amorphous Ga-Zn oxide (Ga:Zn = 5:1), Ga atom (bonded to 5 O; to 6 O without the defect; 3.35 Å from the defect) at an O vacancy (charge 0; the missing O was bonded to 3 Ga; nearest metals Ga at 1.5 Å, Ga at 1.5 Å, Ga at 2.0 Å, Ga at 3.2 Å and Zn at 3.3 Å) by HSE06 on r2SCAN geometries (remark: such values missed their lab check; a learned potential made the glass) -> C_Q(⁷¹Ga) 25.0 MHz
amorphous In-Ga oxide (In:Ga = 1:5), Ga atom (bonded to 4 O; to 5 O without the defect; 2.24 Å from the defect) at an O vacancy holding one H (charge -1; as H on metal; the missing O was bonded to 3 Ga; nearest metals Ga at 1.9 Å, Ga at 2.1 Å, Ga at 2.2 Å, Ga at 3.2 Å and Ga at 3.3 Å) by DFT (r2SCAN) (remark: such values missed their lab check; a learned potential made the glass; metals trap two of the electrons, and in HSE06 such forms are almost never as stable as charge +1) -> C_Q(⁷¹Ga) 21.2 MHz, asymmetry η_Q of the quadrupole coupling tensor 0.20
amorphous Ga2O3, Ga atom (bonded to 5 O; 3.80 Å from the defect) at an O vacancy holding two H (charge 0; as two H on metals; the missing O was bonded to 3 Ga; nearest metals Ga at 1.8 Å, Ga at 1.9 Å, Ga at 2.0 Å, Ga at 2.8 Å and Ga at 3.2 Å) by LAK on r2SCAN geometries (remark: such values missed their lab check; a learned potential made the glass) -> C_Q(⁷¹Ga) 10.8 MHz